First-principles data

We ran LDA on VLiO<sub>2</sub> (space group #160) (remark: doubtful) and found that its mean density of states in a window of roughly ±0.2 eV centred on E<sub>F</sub> is 0.488 states/eV per atom and its mean carrier speed at the Fermi energy is 2.849 10⁵ m/s.